DD-PBE0 predicts that TlRbSn2O3 (R-3m) has a calculated smallest direct gap of 2.180 eV and a median energy of the optical transitions of 5.009 eV.
LDA gives Ag2PbSiO4 (I-4) (at a pressure of 8 GPa) a calculated smallest direct gap of 1.543 eV.
HSE06+D3(BJ) predicts that C2H4N2O2 (P21/c) has a calculated smallest direct gap of 4.847 eV and a hole mass (harmonic mean over directions) of 2.516 m_e.
GW (G0W0@PBE) gives magnesium iron hexahydride (Mg2FeH6) (Fm-3m) a calculated smallest direct gap of 2.964 eV.
r2SCAN+D3(BJ) gives C18H14O2Se2 (P-1) (+1.5% isotropic strain within the (010) plane) a calculated smallest direct gap of 1.137 eV.
RS-DDH predicts that silver tantalum niobium oxide (Ag2TaNbO6) (R3) has a calculated smallest direct gap of 3.584 eV.
HSE06 predicts that lead calcium oxide (Pb3CaO4) (Cmmm) has a calculated smallest direct gap of 0.282 eV.
HSE06+D3(BJ) gives Hf3SSe3Te2 (Cm) (+1.6% isotropic strain within the (100) plane) a calculated smallest direct gap of 0.913 eV.
WC predicts that zinc hexafluorotitanate (ZnTiF6) (Fm-3m) (at a pressure of 16 GPa) has a calculated smallest direct gap of 4.210 eV.
PBE0 predicts that rubidium lead bromide (Rb2PbBr4) (C2/m) has a calculated smallest direct gap of 4.573 eV.
PBE0 gives gold tantalum bromide (AuTaBr6) (R-3) a calculated smallest direct gap of 2.419 eV.
GW (G0W0@HSE06) gives C6H8Al2O4 (P-1) (+2% [001] uniaxial strain, lateral dimensions fixed) a calculated smallest direct gap of 5.961 eV.
HSE06 predicts that CsK2AsO4 (I-42m) has a calculated smallest direct gap of 5.218 eV.
rVV10 predicts that C8O4Se2 (Pnnm) (at 0.5 GPa) has a calculated smallest direct gap of 1.083 eV.
LDA gives Pb2ScBiO6 (Fm-3m) a calculated smallest direct gap of 1.696 eV.
MS-PBEl predicts that zinc telluride (ZnTe) (Pnma) has a calculated smallest direct gap of 1.683 eV. As measured, ZnTe (cubic, F-43m) has a band gap of 2.25 eV (300 K).
HSE06 gives Cu2AlBO4 (I-4) a calculated smallest direct gap of 2.303 eV.
DD-RSH-CAM predicts that hafnium oxide (HfO3) (Cmcm) has a calculated smallest direct gap of 7.264 eV.
rVV10 gives C6H14Fe2N4O4S2 (P-1) a calculated smallest direct gap of 1.496 eV.
LC-ωPBE gives Ga2O3 (P63/mmc) a calculated smallest direct gap of 9.623 eV, a shear modulus (Hill average) of 90.27 GPa, a Young's modulus (Hill average) of 240.4 GPa, an elastic constant C11 of 376.9 GPa, an elastic constant C12 of 258.3 GPa and an elastic constant C13 of 128.5 GPa. In the lab, Ga2O3 (β, C2/m) shows a smallest direct gap of 4.9 eV (ARPES), a shear modulus of 88 GPa (298 K, Voigt average of measured single-crystal stiffnesses) and a Young's modulus of 261 GPa (single crystal, nanomechanical resonators).
r2SCAN+rVV10 gives molybdenum iron telluride (Mo2FeTe4) (P-1) (lattice parameters set to Mo2RuTe4 values) (remark: doubtful: the gap is so narrow that the bands may be crossed or inverted) a calculated smallest direct gap of 0.123 eV.
HSE06 gives Ga2BPAs2 (Imm2) (+3% isotropic strain within the (001) plane) a calculated smallest direct gap of 1.367 eV, a hole mass (harmonic mean over directions) of 0.198 m_e, an energy relative to the unstrained cell of 17.02 meV/atom and a mean in-plane stress, positive in tension of 4.745 GPa.
AK13 gives PbGe2SSe2 (Imm2) (at a pressure of 2 GPa) a calculated smallest direct gap of 0.873 eV.
evGW@r2SCAN predicts that NiSe5SF2 (P1) (remark: doubtful: the step to a band edge, which was taken from another method's bands, may not hold here) has a calculated smallest direct gap of 2.488 eV.